Q: What does DFT-LDA give for Hg2Cd3Se5 (I-4m2) (-2% uniaxial strain along [100])?
A: The computed E_gap is 0.0 eV.

Task: estimate the r2SCAN meta-GGA result for Pd2PtMg3 (P4/mmm).
Answer: atomic volume 16 A^3/atom

Task: estimate the PBEsol+D3(BJ) result for CdI2-type SiS2 (P-3m1) (-0.5% uniaxial strain along [11-20]).
Answer: lowest optical-branch frequency at the BZ center (negative for an imaginary mode) 251.5 cm⁻¹

Task: estimate the DD-PBE0 result for WO3 (Pm-3m) (+1.2% biaxial strain in the (111) plane).
Answer: computed Eg (direct) 2.480 eV
In the lab, unstrained WO3 (P21/c) shows a smallest direct gap of 3.5 eV (direct optical gap, photoelectrochemical).

Q: What does BEEF-vdW give for RhIr2V (P4/mmm) (+2% biaxial strain in the (110) plane)?
A: The computed E_gap is 0.0 eV.

Q: What does r2SCAN meta-GGA give for Zn3Ag6Au2Cd (C2/m)?
A: The atomic volume is 17 A^3/atom.

Task: estimate the PBEsol+SOC result for PtLaAs (P-6m2).
Answer: atomic volume 22 A^3/atom

Q: What does r2SCAN+rVV10 give for Zr3Ti3CuSe2 (P-62m)?
A: The computed E_gap is 0.0 eV.